Simulation summary

- Al3 Ir1 in P6_3/mmc, No. 194, Na3As prototype, fully relaxed shear in the (11-20)[1-100] slip system: DFT (r2SCAN) (remark: not checked against measurements) engineering shear strain γ_m corresponding to the stress maximum 19.2 %
- Ag in Fm-3m, in shear on (001) along [110], other stresses relaxed: RPBE (remark: not checked against measurements; in r2SCAN an instability sets in before the peak) engineering shear strain γ_m corresponding to the stress maximum 21 %
- indium antimonide in F-43m, No. 216, under (111)[-1-12] shear, all other stress components relaxed: RPBE (remark: not checked against measurements) engineering shear strain γ_m corresponding to the stress maximum 28 %
- cadmium sulfide in P6_3mc, No. 186, wurtzite, (0001)[1-100] shear, all other stress components relaxed: DFT (r2SCAN) (remark: not checked against measurements) engineering shear strain γ_m corresponding to the stress maximum 28 %
- GaN in F-43m, in shear on (111) along [1-10], other stresses relaxed: DFT (r2SCAN) (remark: not checked against measurements) engineering shear strain γ_m corresponding to the stress maximum 36.5 %
- Rh2 Si1 in Pnma, No. 62, Co2Si prototype, b < a < c setting, pure shear stress on (010) along [001], other strains free to relax: DFT (PBEsol) (remark: not checked against measurements; the functionals may not fail in the same way) engineering shear strain γ_m corresponding to the stress maximum 15.3 %
- TiSi2 in P6222, C40 structure, in shear on (0001) along [01-10], other stresses relaxed: DFT (r2SCAN) (remark: not checked against measurements) engineering shear strain γ_m corresponding to the stress maximum 23.5 %
- HfC in Fm-3m, in shear on (111) along [11-2], other stresses relaxed: DFT (PBEsol) (remark: not checked against measurements; in r2SCAN an instability sets in before the peak) engineering shear strain γ_m corresponding to the stress maximum 42 %